Relaxed structures from a DFT study of these cases:
- (cyclopentadienyl)trimethoxohafnium adsorbed on a disordered RuO2 layer on Ru(0001), with 3.8 OH per nm² (a model of ruthenium's native oxide)
- the reaction O-H* + HfCp(OMe)3 → O-Hf(C5H5)(OMe)2* + MeOH (HfCp(OMe)3 = (cyclopentadienyl)trimethoxohafnium) on a disordered RuO2 layer on Ru(0001), with 3.8 OH per nm² (a model of ruthenium's native oxide)
- the reaction O-H* + HfCp(OMe)3 → O-Hf(OMe)3* + CpH (HfCp(OMe)3 = (cyclopentadienyl)trimethoxohafnium) on a disordered RuO2 layer on Ru(0001), with 3.8 OH per nm² (a model of ruthenium's native oxide)
- the reaction HfCp(OMe)3 → Hf(OMe)3* + C5H5* (HfCp(OMe)3 = (cyclopentadienyl)trimethoxohafnium) on a disordered RuO2 layer on Ru(0001), with 3.8 OH per nm² (a model of ruthenium's native oxide)
- the reaction HfCp(OMe)3 → Hf(C5H5)(OMe)2* + OMe* (HfCp(OMe)3 = (cyclopentadienyl)trimethoxohafnium) on a disordered RuO2 layer on Ru(0001), with 3.8 OH per nm² (a model of ruthenium's native oxide)

They can include metastable forms and reference structures, such as a clean host or a free molecule. Learned potentials proposed many of the starting structures, and made any amorphous part.

A slab (C8H20HfO38Ru91, net moment 4.6 μB), relaxed in r2SCAN+rVV10 with the first 25 atoms held:
158
Lattice="13.485 0 0 -6.7425 11.6784 0 0 0 30" pbc="T T F"
Ru 1.348 0.779 6
Ru 4.045 0.779 6
Ru 6.742 0.779 6
Ru 9.44 0.779 6
Ru 12.136 0.779 6
Ru 0 3.114 6
Ru 2.697 3.114 6
Ru 5.394 3.114 6
Ru 8.091 3.114 6
Ru 10.788 3.114 6
Ru -1.348 5.45 6
Ru 1.348 5.45 6
Ru 4.045 5.45 6
Ru 6.742 5.45 6
Ru 9.44 5.45 6
Ru -2.697 7.786 6
Ru 0 7.786 6
Ru 2.697 7.786 6
Ru 5.394 7.786 6
Ru 8.091 7.786 6
Ru -4.045 10.121 6
Ru -1.348 10.121 6
Ru 1.348 10.121 6
Ru 4.045 10.121 6
Ru 6.742 10.121 6
Ru 5.387 1.563 8.031
Ru 1.334 3.894 8.024
Ru 4.035 3.901 8.037
Ru 9.431 3.876 8.013
Ru -2.68 6.224 8.025
Ru -0.023 6.239 8.024
Ru 2.73 6.241 8.047
Ru -4.043 8.545 8.041
Ru -1.354 8.567 8.038
Ru 1.362 8.58 8.037
Ru 6.742 8.56 8.019
Ru -5.372 10.916 8.038
Ru -2.703 10.894 8.032
Ru 0.002 1.54 8.072
Ru 8.101 1.548 8.068
Ru 10.783 1.541 8.079
Ru 2.667 1.566 8.072
Ru -1.361 3.9 8.061
Ru 6.744 3.879 8.063
Ru 5.412 6.21 8.073
Ru 8.073 6.238 8.052
Ru 4.074 8.591 8.069
Ru 0.006 10.895 8.059
Ru 2.714 10.887 8.1
Ru 5.393 10.914 8.072
Ru 9.436 5.413 10.029
Ru 1.344 5.525 10.014
Ru 6.683 0.751 10.111
Ru 4.035 0.863 10.096
Ru 5.376 3.089 10.109
Ru 8.098 3.055 10.122
Ru 10.742 3.092 10.059
Ru -0.037 3.193 10.082
Ru 2.603 3.17 10.135
Ru 6.773 5.354 10.145
Ru 4.098 5.452 10.15
Ru -2.691 7.734 10.09
Ru -0.005 7.811 10.084
Ru 2.774 7.799 10.108
Ru 8.165 7.781 10.124
Ru -3.976 10.061 10.105
Ru -1.309 10.134 10.123
Ru 6.829 10.252 10.066
Ru 1.312 0.833 10.213
Ru 9.433 0.836 10.212
Ru 12.167 0.812 10.2
Ru -1.308 5.449 10.185
Ru 5.423 7.692 10.152
Ru 1.245 10.029 10.179
Ru 4.253 10.049 10.297
O 2.603 10.753 11.418
O -0.621 4.277 11.793
O -2.76 9.864 11.85
O 9.507 5.105 11.945
O 6.562 0.522 12.021
O 3.986 1.292 11.975
O 8.873 2.166 11.96
O 1.192 6.066 11.97
O 2.221 3.45 12.097
O 5.677 7.383 12.054
O 8.439 7.638 12.122
O 2.925 7.929 12.076
O 1.291 1.012 12.247
O 11.916 1.123 12.233
Ru 6.811 8.918 12.243
O 5.086 9.953 12.215
Ru 4.1 3.256 12.349
O 6.868 4.776 12.269
Ru -3.924 11.498 12.347
O 4.141 5.279 12.369
Ru 6.517 11.351 12.386
Ru 6.848 2.429 12.45
Ru -0.268 7.469 12.544
Ru -3.039 8.023 12.638
Ru -2.184 5.495 12.739
Ru -0.857 10.388 12.738
Ru 1.714 9.376 12.786
O -5.407 10.246 12.92
Ru 0.892 4.538 13.138
Ru 8.228 5.843 13.242
Ru 2.659 6.385 13.247
O 10.975 3.694 13.334
O 5.326 2.707 13.549
Ru 5.774 5.956 13.479
O -1.412 8.61 13.618
H 3.441 11.609 13.604
Ru 12.082 2.142 13.839
Ru 9.314 2.773 13.798
O -0.521 5.886 13.821
O -3.446 6.534 13.82
O 0.647 10.579 13.813
O 1.162 7.773 13.907
O -2.437 11.26 13.881
H 4.581 0.489 14.09
H 7.719 0.744 14.121
O 0.163 3.03 14.087
O 3.061 9.658 14.136
O 7.645 1.716 14.235
O 8.403 4.274 14.33
O 7.12 7.013 14.324
O 13.022 0.379 14.401
O 4.258 6.901 14.434
O 2.375 4.786 14.503
C 3.369 10.964 14.489
H 0.413 0.612 14.739
O 10.592 2.008 14.947
H 6.396 4.132 14.983
O 5.672 4.778 14.973
H 4.342 10.963 14.989
H 2.628 11.396 15.178
H 1.896 5.139 15.312
H 4.194 6.471 15.3
Hf -0.318 7.24 15.66
H -0.985 10.335 15.659
H 1.615 9.676 15.986
O -1.928 6.309 16.098
O 0.903 5.804 16.309
H 9.553 6.702 16.317
C -0.587 9.633 16.372
C 0.782 9.3 16.556
H 10.075 5.077 16.784
C -3.127 6.134 16.793
H 1.487 4.119 17.326
C -1.348 8.873 17.28
C 0.801 4.963 17.439
H -2.424 8.882 17.364
H -0.218 4.579 17.541
C 0.854 8.344 17.591
H -3.028 6.46 17.836
H 1.756 7.868 17.945
C -0.459 8.065 18.03
H 1.068 5.506 18.353
H -0.741 7.349 18.789

A slab (C7H16HfO37Ru91, net moment 6.1 μB), relaxed in r2SCAN+rVV10 with the first 25 atoms held:
152
Lattice="13.485 0 0 -6.7425 11.6784 0 0 0 30" pbc="T T F"
Ru 1.348 0.779 6
Ru 4.045 0.779 6
Ru 6.742 0.779 6
Ru 9.44 0.779 6
Ru 12.136 0.779 6
Ru 0 3.114 6
Ru 2.697 3.114 6
Ru 5.394 3.114 6
Ru 8.091 3.114 6
Ru 10.788 3.114 6
Ru -1.348 5.45 6
Ru 1.348 5.45 6
Ru 4.045 5.45 6
Ru 6.742 5.45 6
Ru 9.44 5.45 6
Ru -2.697 7.786 6
Ru 0 7.786 6
Ru 2.697 7.786 6
Ru 5.394 7.786 6
Ru 8.091 7.786 6
Ru -4.045 10.121 6
Ru -1.348 10.121 6
Ru 1.348 10.121 6
Ru 4.045 10.121 6
Ru 6.742 10.121 6
Ru 5.387 1.56 8.034
Ru 1.342 3.894 8.032
Ru 6.747 3.879 8.046
Ru 9.43 3.879 8.023
Ru -2.673 6.219 8.027
Ru -0.029 6.24 8.04
Ru 2.721 6.238 8.049
Ru 8.084 6.244 8.038
Ru -4.043 8.546 8.04
Ru -1.35 8.568 8.044
Ru 1.348 8.568 8.032
Ru 6.743 8.558 8.013
Ru -5.367 10.915 8.031
Ru -2.706 10.895 8.036
Ru 0.011 1.54 8.066
Ru 8.098 1.542 8.079
Ru 10.779 1.531 8.085
Ru 2.676 1.566 8.074
Ru -1.357 3.9 8.061
Ru 4.036 3.901 8.059
Ru 5.393 6.225 8.055
Ru 4.067 8.597 8.068
Ru -0.004 10.898 8.066
Ru 2.713 10.889 8.102
Ru 5.386 10.91 8.063
Ru 9.429 5.416 10.03
Ru 1.336 5.52 10.028
Ru 6.83 10.203 10.033
Ru 6.68 0.756 10.131
Ru 4.044 0.865 10.122
Ru 5.383 3.098 10.099
Ru 8.095 3.057 10.121
Ru 10.739 3.089 10.068
Ru -0.025 3.171 10.074
Ru 6.751 5.406 10.077
Ru 4.078 5.464 10.144
Ru -2.698 7.72 10.084
Ru 5.416 7.722 10.14
Ru -0.024 7.801 10.11
Ru 2.762 7.797 10.097
Ru 8.157 7.786 10.133
Ru 1.241 10.024 10.144
Ru -3.978 10.053 10.108
Ru -1.311 10.129 10.145
Ru 1.316 0.808 10.198
Ru 12.183 0.84 10.172
Ru 9.422 0.858 10.241
Ru 2.625 3.169 10.154
Ru -1.314 5.44 10.253
Ru 4.237 10.075 10.286
O 2.575 10.734 11.405
O -0.656 4.163 11.787
O -2.8 9.755 11.845
O 8.904 2.137 11.912
O 9.415 4.999 11.929
O 4.014 1.306 12
O 6.674 5.088 12.048
O 1.147 6.006 11.992
O 6.578 0.577 12.081
O 12.098 1.244 12.118
O 2.273 3.436 12.122
O 5.6 7.497 12.064
O 8.445 7.62 12.149
O 2.926 7.922 12.076
O 1.363 0.996 12.227
Ru 6.831 8.957 12.239
O 5.113 10.024 12.22
Ru 4.165 3.234 12.412
O 4.081 5.287 12.365
Ru 6.573 11.409 12.373
Ru -3.873 11.475 12.355
Ru 6.987 2.437 12.57
Ru -0.342 7.369 12.635
Ru -3.02 7.888 12.649
Ru 1.616 9.314 12.649
Ru -0.887 10.363 12.747
Ru -2.25 5.278 12.766
O -5.378 10.248 12.935
Ru 8.105 5.803 13.143
Ru 0.828 4.459 13.156
Ru 2.601 6.413 13.255
Ru 5.66 6.071 13.441
O 5.423 2.651 13.624
O 10.857 3.472 13.556
O -1.459 8.61 13.569
O 7.878 3.936 13.774
O -0.61 5.72 13.776
O -3.482 6.362 13.817
O 1.202 7.781 13.808
O 0.667 10.488 13.781
Ru 9.192 2.515 13.931
O -2.452 11.222 13.881
Ru 12.133 1.878 14.02
O 0.118 3.004 14.032
H 4.585 0.444 14.096
O 10.414 0.855 14.091
O 13.003 0.247 14.222
O 7.126 6.956 14.327
H 7.788 0.303 14.494
O 4.165 7.01 14.472
O 2.225 4.872 14.61
H 6.101 4.137 14.877
O 5.49 4.887 14.936
O 8.044 1.102 15.012
H 3.674 9.568 15.24
H 4.126 6.508 15.301
H 1.759 5.212 15.386
Hf 9.924 0.944 16.007
O 9.364 2.932 15.961
H 10.872 4.358 15.996
H 9.2 4.982 15.961
O 11.85 1.905 16.062
C 3.471 10.119 16.149
H 1.248 10.148 16.246
C 9.853 4.204 16.36
H 0.148 0.925 16.473
H 0.15 2.685 16.719
C 2.197 10.425 16.683
C -0.443 1.774 16.826
H 5.514 10.654 16.828
C 4.447 10.694 16.992
H 9.842 4.248 17.452
H -0.705 1.631 17.877
C 2.386 11.179 17.871
C 3.779 11.347 18.062
H 1.602 11.561 18.509
H 10.992 0.191 18.883

A slab (C7H16HfO37Ru91, net moment 6.1 μB), relaxed in r2SCAN+rVV10 with the first 25 atoms held:
152
Lattice="13.485 0 0 -6.7425 11.6784 0 0 0 30" pbc="T T F"
Ru 1.348 0.779 6
Ru 4.045 0.779 6
Ru 6.742 0.779 6
Ru 9.44 0.779 6
Ru 12.136 0.779 6
Ru 0 3.114 6
Ru 2.697 3.114 6
Ru 5.394 3.114 6
Ru 8.091 3.114 6
Ru 10.788 3.114 6
Ru -1.348 5.45 6
Ru 1.348 5.45 6
Ru 4.045 5.45 6
Ru 6.742 5.45 6
Ru 9.44 5.45 6
Ru -2.697 7.786 6
Ru 0 7.786 6
Ru 2.697 7.786 6
Ru 5.394 7.786 6
Ru 8.091 7.786 6
Ru -4.045 10.121 6
Ru -1.348 10.121 6
Ru 1.348 10.121 6
Ru 4.045 10.121 6
Ru 6.742 10.121 6
Ru 5.387 1.56 8.035
Ru 1.342 3.894 8.032
Ru 6.747 3.879 8.046
Ru 9.43 3.879 8.023
Ru -2.673 6.219 8.027
Ru -0.029 6.241 8.041
Ru 2.721 6.238 8.049
Ru 8.084 6.244 8.038
Ru -4.042 8.546 8.039
Ru -1.35 8.568 8.044
Ru 1.348 8.568 8.032
Ru 6.743 8.559 8.013
Ru -5.367 10.915 8.03
Ru -2.706 10.895 8.036
Ru 0.011 1.54 8.066
Ru 8.098 1.542 8.079
Ru 10.779 1.531 8.085
Ru 2.676 1.566 8.074
Ru -1.357 3.9 8.062
Ru 4.036 3.901 8.059
Ru 5.393 6.225 8.055
Ru 4.067 8.597 8.068
Ru -0.005 10.898 8.065
Ru 2.713 10.889 8.102
Ru 5.386 10.91 8.063
Ru 9.43 5.416 10.03
Ru 1.336 5.519 10.028
Ru 6.83 10.203 10.033
Ru 6.681 0.756 10.131
Ru 4.044 0.865 10.123
Ru 5.383 3.098 10.1
Ru 8.095 3.057 10.12
Ru 10.738 3.089 10.068
Ru -0.025 3.171 10.074
Ru 6.75 5.406 10.077
Ru 4.078 5.464 10.145
Ru -2.699 7.719 10.084
Ru 5.416 7.722 10.14
Ru -0.024 7.801 10.11
Ru 2.762 7.796 10.097
Ru 8.156 7.787 10.131
Ru 1.241 10.024 10.144
Ru -3.978 10.054 10.107
Ru -1.311 10.129 10.146
Ru 1.317 0.808 10.199
Ru 12.183 0.84 10.171
Ru 9.421 0.858 10.241
Ru 2.624 3.17 10.154
Ru -1.314 5.439 10.254
Ru 4.236 10.075 10.286
O 2.575 10.734 11.404
O -0.656 4.164 11.788
O -2.8 9.753 11.844
O 8.903 2.137 11.913
O 9.417 4.996 11.93
O 4.015 1.305 12.001
O 6.674 5.083 12.05
O 1.147 6.005 11.993
O 6.578 0.577 12.082
O 12.102 1.247 12.118
O 2.275 3.437 12.123
O 5.599 7.497 12.062
O 8.446 7.622 12.147
O 2.926 7.922 12.076
O 1.365 0.998 12.228
Ru 6.83 8.957 12.239
O 5.113 10.025 12.219
Ru 4.166 3.233 12.413
O 4.084 5.286 12.367
Ru 6.574 11.41 12.371
Ru -3.873 11.474 12.354
Ru 6.987 2.436 12.572
Ru -0.343 7.368 12.635
Ru -3.02 7.886 12.648
Ru 1.615 9.313 12.648
Ru -0.888 10.362 12.746
Ru -2.249 5.277 12.766
O -5.378 10.248 12.934
Ru 8.107 5.802 13.14
Ru 0.829 4.46 13.157
Ru 2.602 6.413 13.254
Ru 5.665 6.071 13.441
O 5.424 2.652 13.626
O 10.857 3.47 13.558
O -1.46 8.608 13.569
O 7.879 3.935 13.774
O -0.61 5.72 13.778
O -3.485 6.36 13.817
O 1.203 7.781 13.808
O 0.666 10.486 13.781
Ru 9.193 2.513 13.932
O -2.452 11.22 13.88
Ru 12.137 1.878 14.02
O 0.12 3.004 14.034
H 4.585 0.442 14.096
O 10.417 0.857 14.084
O 13.003 0.245 14.221
O 7.128 6.963 14.321
H 7.79 0.298 14.493
O 4.168 7.01 14.469
O 2.227 4.872 14.61
H 6.106 4.142 14.884
O 5.493 4.889 14.939
O 8.049 1.096 15.012
H 3.695 9.574 15.19
H 4.13 6.508 15.299
H 1.762 5.212 15.386
Hf 9.931 0.935 16.001
O 9.366 2.925 15.96
H 10.878 4.348 16.005
H 9.209 4.976 15.962
O 11.852 1.903 16.061
C 3.492 10.11 16.108
H 1.27 10.122 16.214
C 9.857 4.196 16.364
H 0.155 0.93 16.47
H 0.145 2.689 16.729
C 2.218 10.4 16.651
C -0.442 1.773 16.828
H 5.534 10.649 16.783
C 4.468 10.68 16.954
H 9.84 4.237 17.455
C 2.407 11.14 17.847
H -0.706 1.621 17.877
C 3.8 11.314 18.036
H 1.623 11.508 18.493
H 11.012 0.15 18.862

A slab (C8H20HfO38Ru91, net moment 6.2 μB), relaxed in r2SCAN+rVV10 with the first 25 atoms held:
158
Lattice="13.485 0 0 -6.7425 11.6784 0 0 0 30" pbc="T T F"
Ru 1.348 0.779 6
Ru 4.045 0.779 6
Ru 6.742 0.779 6
Ru 9.44 0.779 6
Ru 12.136 0.779 6
Ru 0 3.114 6
Ru 2.697 3.114 6
Ru 5.394 3.114 6
Ru 8.091 3.114 6
Ru 10.788 3.114 6
Ru -1.348 5.45 6
Ru 1.348 5.45 6
Ru 4.045 5.45 6
Ru 6.742 5.45 6
Ru 9.44 5.45 6
Ru -2.697 7.786 6
Ru 0 7.786 6
Ru 2.697 7.786 6
Ru 5.394 7.786 6
Ru 8.091 7.786 6
Ru -4.045 10.121 6
Ru -1.348 10.121 6
Ru 1.348 10.121 6
Ru 4.045 10.121 6
Ru 6.742 10.121 6
Ru 5.388 1.56 8.032
Ru 1.344 3.895 8.031
Ru 6.747 3.878 8.045
Ru 9.43 3.877 8.022
Ru -2.672 6.221 8.025
Ru -0.027 6.24 8.04
Ru 2.72 6.237 8.047
Ru 8.084 6.246 8.032
Ru -4.042 8.547 8.036
Ru -1.348 8.568 8.044
Ru 1.348 8.57 8.035
Ru 6.744 8.557 8.016
Ru -5.373 10.919 8.033
Ru -2.707 10.894 8.038
Ru 0.01 1.532 8.077
Ru 8.097 1.544 8.074
Ru 10.781 1.535 8.086
Ru 2.669 1.565 8.074
Ru -1.357 3.901 8.061
Ru 4.038 3.9 8.06
Ru 5.392 6.228 8.053
Ru 4.066 8.598 8.068
Ru -0.003 10.896 8.067
Ru 2.711 10.887 8.103
Ru 5.386 10.917 8.059
Ru 9.428 5.417 10.022
Ru 1.34 5.52 10.029
Ru 6.819 10.249 10.04
Ru 6.676 0.754 10.129
Ru 4.041 0.872 10.117
Ru 5.383 3.097 10.097
Ru 8.091 3.054 10.122
Ru 10.738 3.097 10.069
Ru -0.023 3.177 10.074
Ru 2.625 3.173 10.149
Ru 6.754 5.418 10.066
Ru 4.081 5.465 10.143
Ru -2.697 7.726 10.08
Ru 5.414 7.723 10.138
Ru -0.018 7.799 10.111
Ru 2.759 7.796 10.095
Ru 8.162 7.782 10.123
Ru -3.991 10.06 10.101
Ru 12.173 0.837 10.199
Ru 9.418 0.86 10.233
Ru 1.239 10.02 10.158
Ru -1.318 10.12 10.151
Ru 1.317 0.824 10.253
Ru -1.312 5.442 10.252
Ru 4.241 10.074 10.284
O 2.582 10.739 11.404
O -0.648 4.154 11.774
O -2.751 9.785 11.833
O 8.901 2.078 11.915
O 9.425 4.992 11.918
O 4.029 1.308 11.995
O 6.69 5.138 12.017
O 1.172 5.998 11.994
O 6.556 0.544 12.067
O 2.306 3.438 12.119
O 5.586 7.51 12.067
O 8.457 7.64 12.136
O 2.942 7.942 12.066
O 12.086 1.215 12.172
Ru 6.834 8.955 12.232
O 5.122 10.04 12.212
O 1.377 1.039 12.277
Ru 6.591 11.411 12.329
Ru -3.869 11.487 12.339
Ru 4.202 3.227 12.421
O 4.102 5.283 12.364
Ru 7.005 2.376 12.591
Ru -0.312 7.364 12.635
Ru -3.001 7.906 12.633
Ru -2.239 5.273 12.749
Ru 1.641 9.335 12.684
Ru -0.861 10.367 12.756
O -5.364 10.262 12.883
Ru 0.842 4.43 13.143
Ru 8.119 5.825 13.114
Ru 2.637 6.424 13.247
Ru 5.681 6.074 13.432
O 10.867 3.454 13.515
O 5.443 2.614 13.639
O -1.439 8.601 13.561
O 7.863 3.948 13.725
O -0.596 5.7 13.762
O -3.461 6.379 13.786
O 1.232 7.77 13.808
O 0.675 10.495 13.813
Ru 9.15 2.519 13.946
O -2.445 11.217 13.872
Ru 12.09 1.939 14.047
O 0.129 2.979 13.987
H 4.586 0.434 14.114
H 3.369 10.033 14.143
O 10.398 1.041 14.253
O 7.13 6.979 14.308
O 12.988 0.148 14.382
O 4.189 6.944 14.499
O 2.231 4.875 14.591
H 7.89 0.336 14.662
H 6.162 4.134 14.849
H 5.553 11.258 14.757
O 5.536 4.871 14.919
H 4.611 9.251 15.126
O 8.093 1.159 15.156
C 3.627 9.73 15.189
H 4.153 6.376 15.286
H 1.762 5.216 15.365
H 2.908 8.975 15.519
H 9.322 5.109 15.735
O 9.405 3.055 15.831
H -2.517 4.429 15.841
O 3.637 10.814 16.045
O 11.855 1.984 16.095
C 9.933 4.321 16.176
Hf 9.918 1.016 16.371
H 0.172 1.088 16.617
H 0.16 2.866 16.611
C -0.424 1.974 16.85
H 9.896 4.409 17.265
H -0.671 1.978 17.913
H 7.259 0.446 18.003
H 8.195 2.938 18.235
C 8.269 0.718 18.271
C 8.762 2.036 18.406
H 2.541 10.428 18.477
C 2.588 11.503 18.536
C 10.135 1.959 18.711
C 10.491 0.585 18.786
H 10.8 2.797 18.86
H 11.472 0.187 19.001
